Within DFT-HSE06, Ge-site B in α-germanium monotelluride is found to have a distance from the B atom to its nearest neighbour, Te (charge +1) of 2.19 Å, a displacement of the B atom from the lattice site (charge +1) of 1.10 Å, a distance from the B atom to its nearest neighbour, Te (charge 0) of 2.25 Å, a displacement of the B atom from the lattice site (charge 0) of 0.85 Å, a distance from the B atom to its nearest neighbour, Te (charge -1) of 2.40 Å and a displacement of the B atom from the lattice site (charge -1) of 0.45 Å.
Within r2SCAN+rVV10, a free-standing rock-salt (Fm-3m) AlN(110) slab with 6 cation layers (zero adsorbate coverage) (remark: not checked against measurements; the k-mesh can miss a band edge) is found to have an electron affinity (from the bulk band edge, mean of both faces) of 0.04 eV.
Ga-site Co in indium gallium zinc oxide in R3m (ordered structure, neutral defect, 2 unpaired electrons, directionally averaged) was studied in PBEsol (partly with r2SCAN force constants) + T-matrix and Boltzmann transport (remark: the same calculation in r2SCAN missed its lab check; leaves out scattering by the defect's spin or reorientation; the real, disordered material conducts heat much less well), where its lattice thermal conductivity at 300 K (1e17 defects/cm³) equals 23.2 W/(m K), its lattice thermal conductivity at 300 K (1e18 defects/cm³) equals 23.2 W/(m K), its lattice thermal conductivity at 300 K (1e19 defects/cm³) equals 23.2 W/(m K), its lattice thermal conductivity at 300 K (1e20 defects/cm³) equals 22.8 W/(m K) and its lattice thermal conductivity at 300 K (1e21 defects/cm³) equals 20.2 W/(m K).
Cu migration by the vacancy mechanism in rock-salt TiN in Fm-3m (path: the lowest for long-range travel, on Ti's site, paired with a vacancy of Ti) was studied in DFT-r2SCAN (remark: not checked against measurements), where its migration barrier equals 2.90 eV.